Calculated properties

Ni<sub>2</sub>RuPdGe<sub>2</sub>Si<sub>2</sub> [Pm] (P = 10 GPa) was studied in DFT (PBE), where its electronic density of states near the Fermi level (within about 0.4 eV) equals 0.261 states/eV per atom.
Within DFT-LDA, MnSe<sub>2</sub> (manganese diselenide) [Pnma] (with the lattice vectors of MnS<sub>2</sub>) is found to have an electronic density of states near the Fermi level (within about 0.4 eV) of 0.706 states/eV per atom and a max. atomic spin moment m<sub>s</sub> of 1.314 μ_B. Experiment gives unstrained MnSe2 (pyrite, Pa-3) an ordered moment of 5 μB (for Mn).
Mo<sub>2</sub>Ba<sub>3</sub>O<sub>7</sub> [I4/mmm] was studied in DFT (PBEsol), where its electronic density of states near the Fermi level (within about 0.4 eV) equals 0.370 states/eV per atom.
Within GFN1-xTB (tight binding), SnSi5C4Ge2 [P3m1] (-1.5% uniaxial strain along [1-100], other dimensions held) is found to have an electronic density of states near the Fermi level (within about 0.4 eV) of 0.153 states/eV per atom.